Relaxed structures from a DFT study of Si2H6 adsorbed on Si-terminated NbSi2(10-12) precovered with 16.3 F per nm²

They can include metastable forms and reference structures, such as a clean host or a free molecule. Learned potentials proposed many of the starting structures, and made any amorphous part.

A slab (F25H6Nb27Si62), relaxed in rev-vdW-DF2 with the first 45 atoms held:
120
Lattice="14.3393 0 0 -4.658 10.7008 0 0 0 27.5" pbc="T T F"
Si 10.837 1.617 6
Si 6.56 2.243 6.037
Si -0.275 5.184 6
Si 9.787 5.81 6.037
Si 2.952 8.751 6
Si -1.325 9.377 6.037
Si 13.782 0.504 6.487
Si 2.67 4.071 6.487
Si 5.897 7.638 6.487
Nb 8.364 0.541 6.881
Si 4.105 1.081 6.863
Nb 11.592 4.108 6.881
Si 7.332 4.648 6.863
Nb 0.479 7.674 6.881
Si 10.559 8.215 6.863
Nb 0.284 2.986 7.313
Nb 3.511 6.553 7.313
Nb 6.738 10.12 7.313
Nb 1.702 0.082 7.744
Nb 4.929 3.648 7.744
Nb 8.156 7.215 7.744
Si 9.119 3.031 7.763
Si -1.993 6.598 7.763
Si 1.234 10.165 7.763
Si 12.238 1.901 8.138
Si 1.126 5.468 8.138
Si 4.353 9.035 8.138
Si 6.803 2.023 8.588
Si 2.526 2.649 8.626
Si 10.03 5.59 8.588
Si 5.753 6.216 8.626
Si -1.082 9.157 8.588
Si 8.981 9.783 8.626
Si 9.748 0.911 9.076
Si -1.364 4.478 9.076
Si 1.863 8.045 9.076
Nb 4.331 0.947 9.47
Si 0.071 1.487 9.451
Nb 7.558 4.514 9.47
Si 3.298 5.054 9.451
Nb 10.785 8.081 9.47
Si 6.525 8.621 9.451
Nb 10.589 3.393 9.901
Nb -0.523 6.96 9.901
Nb 2.704 10.526 9.901
Nb 11.982 0.51 10.269
Si 5.113 3.393 10.345
Nb 0.892 4.067 10.339
Si 8.32 6.989 10.347
Nb 4.095 7.61 10.366
Si -2.779 10.569 10.415
Si 11.398 5.878 10.706
Si 8.19 2.309 10.77
Si 0.308 9.44 10.776
Si 1.676 6.501 11.038
Si 12.866 3.106 11.191
Si 5.996 6.013 11.19
Si 9.221 9.613 11.168
Si 4.95 10.17 11.218
Si 2.77 2.398 11.256
Si 8.95 4.932 11.649
Si 5.753 1.333 11.7
Si -2.143 8.467 11.664
Nb 3.594 4.896 11.935
Nb 0.262 1.355 12.044
Nb 6.793 8.518 11.972
Si 10.348 1.82 12.077
Si -0.857 5.516 12.086
Si 2.397 9.265 12.125
Nb 6.688 3.824 12.445
Nb 9.862 7.405 12.393
Nb 3.502 0.231 12.554
Si 12.319 0.05 12.823
Nb 11.135 4.435 12.831
Nb 7.999 0.82 12.94
Nb 0.08 7.921 12.879
Si 1.162 4.492 13.022
Si 2.778 7.144 12.989
Si 12.347 2.23 13.573
F 4.542 3.798 13.614
F 7.769 7.295 13.556
F 0.636 2.994 13.673
F 5.468 8.419 13.736
F 9.822 8.943 14.113
Si -3.959 10.55 14.122
Si 3.96 2.216 14.241
Si 7.119 5.753 14.182
Si 4.573 9.693 14.413
Si -2.901 6.717 14.504
F -2.384 10.107 14.468
Si 8.15 3.217 14.589
F 9.71 3.866 14.575
F -1.397 7.478 14.553
Si 0.367 10.353 14.646
F 6.573 0.272 14.729
Si 1.794 5.906 14.784
F 8.742 1.672 14.891
F 11.971 5.176 14.884
F 5.787 6.211 14.938
F 0.804 8.746 14.869
F 2.72 2.73 15.119
F 12.548 2.324 15.168
F 5.165 2.301 15.319
F 8.243 5.853 15.34
F 3.642 8.796 15.381
F 5.688 10.281 15.409
F 0.215 0.302 15.573
F 3.069 5.454 15.636
F 0.717 6.249 15.918
F 10.868 7.192 15.913
H 7.885 8.645 16.042
F 7.614 3.459 16.074
F -0.207 10.575 16.121
Si 7.776 8.683 17.532
H 4.79 7.555 17.657
H 6.449 5.801 17.914
H 7.461 10.084 17.939
H 9.101 8.298 18.103
Si 6.106 7.209 18.271
H 5.978 7.306 19.756

A slab (F25H6Nb27Si62), relaxed in rev-vdW-DF2 with the first 45 atoms held:
120
Lattice="14.3393 0 0 -4.658 10.7008 0 0 0 27.5" pbc="T T F"
Si 10.837 1.617 6
Si 6.56 2.243 6.037
Si -0.275 5.184 6
Si 9.787 5.81 6.037
Si 2.952 8.751 6
Si -1.325 9.377 6.037
Si 13.782 0.504 6.487
Si 2.67 4.071 6.487
Si 5.897 7.638 6.487
Nb 8.364 0.541 6.881
Si 4.105 1.081 6.863
Nb 11.592 4.108 6.881
Si 7.332 4.648 6.863
Nb 0.479 7.674 6.881
Si 10.559 8.215 6.863
Nb 0.284 2.986 7.313
Nb 3.511 6.553 7.313
Nb 6.738 10.12 7.313
Nb 1.702 0.082 7.744
Nb 4.929 3.648 7.744
Nb 8.156 7.215 7.744
Si 9.119 3.031 7.763
Si -1.993 6.598 7.763
Si 1.234 10.165 7.763
Si 12.238 1.901 8.138
Si 1.126 5.468 8.138
Si 4.353 9.035 8.138
Si 6.803 2.023 8.588
Si 2.526 2.649 8.626
Si 10.03 5.59 8.588
Si 5.753 6.216 8.626
Si -1.082 9.157 8.588
Si 8.981 9.783 8.626
Si 9.748 0.911 9.076
Si -1.364 4.478 9.076
Si 1.863 8.045 9.076
Nb 4.331 0.947 9.47
Si 0.071 1.487 9.451
Nb 7.558 4.514 9.47
Si 3.298 5.054 9.451
Nb 10.785 8.081 9.47
Si 6.525 8.621 9.451
Nb 10.589 3.393 9.901
Nb -0.523 6.96 9.901
Nb 2.704 10.526 9.901
Nb 11.982 0.509 10.268
Si 5.114 3.393 10.346
Nb 0.892 4.067 10.339
Si 8.321 6.989 10.347
Nb 4.095 7.61 10.365
Si -2.778 10.568 10.414
Si 11.397 5.879 10.706
Si 8.188 2.31 10.771
Si 0.307 9.44 10.776
Si 1.676 6.501 11.038
Si 12.866 3.107 11.19
Si 5.996 6.012 11.19
Si 9.222 9.612 11.166
Si 4.951 10.17 11.218
Si 2.771 2.398 11.256
Si 8.949 4.932 11.65
Si 5.752 1.335 11.701
Si -2.144 8.467 11.665
Nb 3.595 4.896 11.935
Nb 0.264 1.355 12.043
Nb 6.793 8.516 11.972
Si 10.346 1.82 12.076
Si -0.857 5.516 12.086
Si 2.396 9.264 12.125
Nb 6.688 3.826 12.447
Nb 9.861 7.405 12.395
Nb 3.501 0.23 12.555
Si 12.325 0.046 12.82
Nb 11.134 4.436 12.83
Nb 7.997 0.82 12.94
Nb 0.079 7.921 12.879
Si 1.163 4.49 13.02
Si 2.778 7.143 12.99
Si 12.349 2.229 13.564
F 4.542 3.799 13.616
F 7.767 7.297 13.56
F 0.638 2.992 13.672
F 5.458 8.408 13.727
F 9.82 8.944 14.118
Si -3.96 10.55 14.122
Si 3.96 2.215 14.242
Si 7.122 5.754 14.195
Si 4.588 9.699 14.402
Si -2.901 6.716 14.505
F -2.387 10.109 14.474
Si 8.152 3.215 14.591
F 9.714 3.858 14.574
F -1.398 7.479 14.553
Si 0.368 10.351 14.646
F 6.573 0.27 14.727
Si 1.787 5.906 14.782
F 8.738 1.667 14.895
F 11.972 5.175 14.883
F 0.81 8.744 14.87
F 5.799 6.211 14.966
F 2.722 2.729 15.121
F 12.555 2.332 15.159
F 5.167 2.299 15.319
F 8.261 5.849 15.337
F 5.744 10.309 15.339
F 3.689 8.83 15.421
F 0.208 0.309 15.569
F 3.063 5.458 15.637
F 0.706 6.243 15.915
F 10.87 7.19 15.915
F 7.617 3.46 16.076
H 7.837 8.665 16.117
F -0.206 10.572 16.122
Si 7.99 8.767 17.6
H 11.741 1.126 17.703
H 9.439 8.944 17.907
H 7.524 7.48 18.199
H 5.275 10.306 18.266
Si 6.736 10.568 18.427
H 11.681 0.056 19.881

A slab (F25H6Nb27Si62), relaxed in rev-vdW-DF2 with the first 45 atoms held:
120
Lattice="14.3393 0 0 -4.658 10.7008 0 0 0 27.5" pbc="T T F"
Si 10.837 1.617 6
Si 6.56 2.243 6.037
Si -0.275 5.184 6
Si 9.787 5.81 6.037
Si 2.952 8.751 6
Si -1.325 9.377 6.037
Si 13.782 0.504 6.487
Si 2.67 4.071 6.487
Si 5.897 7.638 6.487
Nb 8.364 0.541 6.881
Si 4.105 1.081 6.863
Nb 11.592 4.108 6.881
Si 7.332 4.648 6.863
Nb 0.479 7.674 6.881
Si 10.559 8.215 6.863
Nb 0.284 2.986 7.313
Nb 3.511 6.553 7.313
Nb 6.738 10.12 7.313
Nb 1.702 0.082 7.744
Nb 4.929 3.648 7.744
Nb 8.156 7.215 7.744
Si 9.119 3.031 7.763
Si -1.993 6.598 7.763
Si 1.234 10.165 7.763
Si 12.238 1.901 8.138
Si 1.126 5.468 8.138
Si 4.353 9.035 8.138
Si 6.803 2.023 8.588
Si 2.526 2.649 8.626
Si 10.03 5.59 8.588
Si 5.753 6.216 8.626
Si -1.082 9.157 8.588
Si 8.981 9.783 8.626
Si 9.748 0.911 9.076
Si -1.364 4.478 9.076
Si 1.863 8.045 9.076
Nb 4.331 0.947 9.47
Si 0.071 1.487 9.451
Nb 7.558 4.514 9.47
Si 3.298 5.054 9.451
Nb 10.785 8.081 9.47
Si 6.525 8.621 9.451
Nb 10.589 3.393 9.901
Nb -0.523 6.96 9.901
Nb 2.704 10.526 9.901
Nb 11.982 0.51 10.269
Si 5.113 3.392 10.345
Nb 0.892 4.067 10.339
Si 8.32 6.989 10.347
Nb 4.095 7.61 10.365
Si -2.778 10.569 10.415
Si 11.398 5.878 10.706
Si 8.19 2.309 10.771
Si 0.309 9.44 10.776
Si 1.676 6.502 11.038
Si 12.865 3.106 11.19
Si 5.996 6.013 11.19
Si 9.221 9.613 11.166
Si 4.95 10.17 11.219
Si 2.771 2.398 11.255
Si 8.95 4.932 11.649
Si 5.754 1.333 11.701
Si -2.143 8.466 11.664
Nb 3.594 4.896 11.935
Nb 0.263 1.356 12.044
Nb 6.793 8.518 11.972
Si 10.348 1.821 12.078
Si -0.857 5.516 12.086
Si 2.398 9.265 12.126
Nb 6.688 3.823 12.444
Nb 9.861 7.406 12.393
Nb 3.502 0.23 12.554
Si 12.321 0.051 12.821
Nb 11.135 4.436 12.832
Nb 8 0.82 12.942
Nb 0.081 7.921 12.879
Si 1.162 4.49 13.02
Si 2.78 7.144 12.989
Si 12.347 2.232 13.573
F 4.542 3.797 13.613
F 7.766 7.295 13.557
F 0.636 2.994 13.673
F 5.468 8.419 13.735
F 9.819 8.945 14.112
Si -3.958 10.551 14.123
Si 3.959 2.215 14.241
Si 7.111 5.753 14.182
Si 4.585 9.699 14.418
Si -2.9 6.721 14.499
F -2.384 10.104 14.467
Si 8.149 3.219 14.59
F 9.707 3.871 14.577
F -1.396 7.48 14.552
Si 0.369 10.353 14.646
F 6.574 0.272 14.729
Si 1.787 5.907 14.781
F 8.742 1.675 14.893
F 11.967 5.181 14.888
F 5.775 6.202 14.934
F 0.808 8.746 14.869
F 2.72 2.73 15.119
F 12.55 2.324 15.169
F 5.165 2.299 15.318
F 8.23 5.855 15.344
F 3.667 8.811 15.405
F 5.718 10.297 15.389
F 0.219 0.303 15.574
F 3.061 5.457 15.638
F 0.706 6.246 15.913
F 10.868 7.205 15.906
F 7.611 3.461 16.075
H 8.037 8.673 16.113
F -0.207 10.573 16.121
H 6.194 7.89 17.46
Si 7.543 8.531 17.516
H 7.403 9.898 18.1
H 9.155 5.86 18.199
Si 9.021 7.226 18.785
H 10.367 7.867 18.839
H 8.5 7.098 20.179
